DFT results

## Sn2SSe, ultrathin sheet, in the Ge2SSe lattice
PBE0@PBE results
calculated band gap: 2.2 eV

## Nb7MoN8 in No. 25, -1.6% equibiaxial strain in (010)
PET-OMat-S (machine-learned potential) results
energy relative to the unstrained cell: 11.84 meV/atom
mean in-plane stress, positive in tension: -11.09 GPa

## K3LiGe4 in No. 62
PBE+D3(BJ) results
energy of formation: -0.3 eV/atom

## MnPdGe in No. 189
DFT-PBEsol results
density of states within about 0.2 eV of the Fermi level: 0.321 states/eV per atom
spin polarisation near the Fermi level: -36.34 %
largest spin moment on one atom: 3.436 μB

## WMoN2 in No. 164, +1.2% equibiaxial strain in (0001)
DFT-PBEsol results
volume: 10 Å³/atom

## Hf2ZrTiO8 in No. 82, -2.4% equibiaxial strain in (100)
CHGNet 0.3.0+D3(BJ) (machine-learned potential) results
volume: 11 Å³/atom

## Sn2W2S4Te3Se, ultrathin sheet
DFT-r2SCAN results
remark: doubtful: it includes the strain energy of another functional's geometry
energy of formation: -0.1 eV/atom

## Sc2In2Al3N7 in No. 8, under biaxial strain of -2.25% in the (001) plane, other dimensions fixed
DFT-PBEsol results
mean electron mass: 0.77 m_e

## InGaAlN3 in No. 36
HSE06@PBE results
calculated band gap: 2.6 eV

## trigonal Se in No. 152, +1% equibiaxial strain in (0001)
r²SCAN+D3(BJ) results
hole mass (harmonic mean over directions): 0.408 m_e
energy relative to the unstrained cell: 0.320 meV/atom
mean in-plane stress, positive in tension: 0.189 GPa
experiment: unstrained Se (trigonal, P3121): hole mass = 1.4 m_e (density-of-states)

## Sr2HfSnO6 in No. 87
DFT-PBEsol results
remark: doubtful
hole mass (harmonic mean over directions): 2.078 m_e

## ε-FeSi in No. 198, ε_[001] = -2%, uniaxial
DFT-PBE results
volume: 11 Å³/atom

## SnGe in No. 194
DFT-PBEsol results
remark: doubtful
density of states within about 0.2 eV of the Fermi level: 0.495 states/eV per atom

## rock-salt SrO in Fm-3m, +2% uniaxial strain along [001], other dimensions held
DFT-PBEsol results
lowest optical phonon at the zone centre (negative if imaginary): 158.4 cm⁻¹
mean electronic relative permittivity: 3.877
experiment: unstrained SrO (rock salt, Fm-3m): electronic permittivity = 3.3

## LiNa2SbI6 in P4/m, on the lattice of LiAg2SbI6
DFT-PBE results
mean distance to the nearest neighbour: 3.010 Å
mean distance from the Na site to its 4 nearest neighbours: 3.418 Å

## NbNi9Ga2 in No. 123, +1% equibiaxial strain in (001)
LAK results
remark: doubtful: the average over energy may be far from the value at the Fermi level itself, and can even change the other way
density of states within about 0.4 eV of the Fermi level: 0.520 states/eV per atom

## Hf4SSe7 in No. 8, -2.4% equibiaxial strain in (100)
LAK results
hole mass (harmonic mean over directions): 0.274 m_e

## BaCaNb2O6 in P4/mmm
MACE-MPA-0 (machine-learned potential) results
elastic constant C44: 38.69 GPa

## MoReS4 in No. 164
PET-MAD-S 1.6 (machine-learned potential) results
remark: doubtful: it includes the strain energy of another functional's geometry
energy of formation: -0.7 eV/atom

## Al4TeSe2S in R3m
DFT (LDA) results
volume: 25 Å³/atom

## LaLuO3 in No. 11, -1.2% equibiaxial strain in (100)
rSCAN results
calculated band gap: 4.4 eV
experiment: unstrained LaLuO3 (perovskite, Pnma): optical gap = 5.6 eV

## ZrTiSe2Te2, ultrathin sheet
PET-MAD-S 1.6 (machine-learned potential) results
lowest optical phonon at the zone centre (negative if imaginary): 68.74 cm⁻¹

## PbCdBr4, ultrathin sheet
DFT-PBE results
ionization energy: 6.8 eV

## SnGe2Si3N8 in Pm
optB88-vdW results
calculated band gap: 2.6 eV